When Ta(CH3O)(NH3)(ads) → Ta(NH3)(ads) + CH3O(ads) on ε-TaN(10-11) (N termination) is calculated with harmonic transition-state theory on r²SCAN+rVV10//rev-vdW-DF2 (remark: the same calculation in rev-vdW-DF2 missed its lab check on barriers), the log10 of the forward rate constant in s⁻¹ (200 °C) is 0.5, the log10 of the forward rate constant in s⁻¹ (300 °C) is 2.4, the log10 of the forward rate constant in s⁻¹ (400 °C) is 3.8 and the log10 of the backward rate constant in s⁻¹ (300 °C, per site at unit coverages) is 3.4.
When the Ru(C2H5)* + O* → Ru(C2H4)* + OH* step on the (10-15) surface of Ru is calculated with harmonic transition-state theory on r²SCAN+rVV10//rev-vdW-DF2 (remark: the same calculation in rev-vdW-DF2 missed its lab check on barriers), the log10 of the forward rate constant in s⁻¹ (200 °C, per site at unit coverages) is -1.7, the log10 of the forward rate constant in s⁻¹ (300 °C, per site at unit coverages) is 0.9, the log10 of the forward rate constant in s⁻¹ (400 °C, per site at unit coverages) is 2.8 and the log10 of the backward rate constant in s⁻¹ (300 °C, per site at unit coverages) is 0.5.
We ran harmonic transition-state theory on rev-vdW-DF2 on the MoSi2(10-11) surface reaction CHNH2* → CHNH* + H* (hexagonal crystal structure, Si-terminated slab) (remark: this method missed its lab check on barriers) and found that its log10 of the forward rate constant in s⁻¹ (200 °C) is 4.8, its log10 of the forward rate constant in s⁻¹ (300 °C) is 6.3, its log10 of the forward rate constant in s⁻¹ (400 °C) is 7.3 and its log10 of the backward rate constant in s⁻¹ (300 °C, per site at unit coverages) is -0.4.
When the surface reaction COH(ads) → OH(ads) + C(ads) on Si-terminated PtSi(011) (lattice constants b < a < c) is calculated with harmonic transition-state theory on rev-vdW-DF2 (remark: this method missed its lab check on barriers; the surface itself rearranges), the log10 of the forward rate constant in s⁻¹ (200 °C) is -2.3, the log10 of the forward rate constant in s⁻¹ (300 °C) is 0.3 and the log10 of the forward rate constant in s⁻¹ (400 °C) is 2.2.
We ran harmonic transition-state theory on r²SCAN+rVV10//rev-vdW-DF2 on *SiH2CH2CHCH2 → *SiHCH2CHCH2 + *H on the Ni/Si-terminated NiSi(111) facet (remark: the same calculation in rev-vdW-DF2 missed its lab check on barriers; the barrier may be too low, as DFT didn't follow the whole path) and found that its log10 of the forward rate constant in s⁻¹ (200 °C) is 9.7, its log10 of the forward rate constant in s⁻¹ (300 °C) is 10.3 and its log10 of the forward rate constant in s⁻¹ (400 °C) is 10.7.
When the reaction H2* + O* → OH* + H* on Al-terminated RuAl(100) is calculated with harmonic transition-state theory on optB88-vdW//rev-vdW-DF2 (remark: the same calculation in rev-vdW-DF2 missed its lab check on barriers), the log10 of the forward rate constant in s⁻¹ (200 °C, per site at unit coverages) is 6.5, the log10 of the forward rate constant in s⁻¹ (300 °C, per site at unit coverages) is 7.0, the log10 of the forward rate constant in s⁻¹ (400 °C, per site at unit coverages) is 7.3 and the log10 of the backward rate constant in s⁻¹ (300 °C, per site at unit coverages) is 7.7.
We ran harmonic transition-state theory on RPBE//rev-vdW-DF2 on the reaction AlH2(EtCp)* → AlH2* + (EtCp)* on Al/Ir-terminated IrAl(110) (remark: a bond is so stretched that an adsorbate may be little more than its pieces; a pose with a barely broken bond is lower; the path may rise further; only an estimate, as no saddle converged) and found that its log10 of the forward rate constant in s⁻¹ (200 °C) is 11.6, its log10 of the forward rate constant in s⁻¹ (300 °C) is 11.7 and its log10 of the forward rate constant in s⁻¹ (400 °C) is 11.8.
When the reaction MoCp2Cl2* + SiH3* → MoCp2Cl* + SiH3Cl* on Mo(110) is calculated with harmonic transition-state theory on r²SCAN+rVV10//rev-vdW-DF2 (remark: the same calculation in rev-vdW-DF2 missed its lab check on barriers; the barrier may be far too high, as the path may not begin at the reactant's lowest pose; only an estimate, as no saddle converged), the log10 of the forward rate constant in s⁻¹ (200 °C, per site at unit coverages) is -4.5, the log10 of the forward rate constant in s⁻¹ (300 °C, per site at unit coverages) is -1.4, the log10 of the forward rate constant in s⁻¹ (400 °C, per site at unit coverages) is 0.9 and the log10 of the backward rate constant in s⁻¹ (300 °C, per site at unit coverages) is -22.4.
We ran harmonic transition-state theory on rev-vdW-DF2 on the Langmuir–Hinshelwood step H* + Ti(CH3)2* → Ti(CH3)* + CH4* over silicon-terminated C49-TiSi2(021) (a < c < b cell) (remark: this method missed its lab check on barriers; a bond is so stretched that an adsorbate may be little more than its pieces; the barrier may be far too high, as the path may not begin at the reactant's lowest pose; the path may not begin at the reactant's pose) and found that its log10 of the forward rate constant in s⁻¹ (200 °C, per site at unit coverages) is 2.3, its log10 of the forward rate constant in s⁻¹ (300 °C, per site at unit coverages) is 4.4 and its log10 of the forward rate constant in s⁻¹ (400 °C, per site at unit coverages) is 5.8.
We ran harmonic transition-state theory on rev-vdW-DF2 on the reaction Rh(MeCp)* + O* → Rh(cyclo[C(CH2)CHCHCHCH])* + OH* on Rh(211) (remark: this method missed its lab check on barriers) and found that its log10 of the forward rate constant in s⁻¹ (200 °C, per site at unit coverages) is -0.3, its log10 of the forward rate constant in s⁻¹ (300 °C, per site at unit coverages) is 2.0, its log10 of the forward rate constant in s⁻¹ (400 °C, per site at unit coverages) is 3.6 and its log10 of the backward rate constant in s⁻¹ (300 °C, per site at unit coverages) is -1.8.
When breakdown of HCOOH already adsorbed on iridium (111) into HCO* and OH* is calculated with harmonic transition-state theory on r²SCAN+rVV10//rev-vdW-DF2 (remark: the same calculation in rev-vdW-DF2 missed its lab check on barriers), the log10 of the forward rate constant in s⁻¹ (200 °C) is 8.6, the log10 of the forward rate constant in s⁻¹ (300 °C) is 9.2, the log10 of the forward rate constant in s⁻¹ (400 °C) is 9.6, the log10 of the backward rate constant in s⁻¹ (300 °C, per site at unit coverages) is 9.6 and the log10 of the reaction probability per collision from the gas (300 °C) is -0.1.
We ran harmonic transition-state theory on r²SCAN+rVV10//rev-vdW-DF2 on SiBrI_ads → SiI_ads + Br_ads on silicon-terminated TaSi2(10-12) (remark: the same calculation in rev-vdW-DF2 missed its lab check on barriers) and found that its log10 of the forward rate constant in s⁻¹ (200 °C) is 10.2, its log10 of the forward rate constant in s⁻¹ (300 °C) is 10.6, its log10 of the forward rate constant in s⁻¹ (400 °C) is 10.9 and its log10 of the backward rate constant in s⁻¹ (300 °C, per site at unit coverages) is 2.8.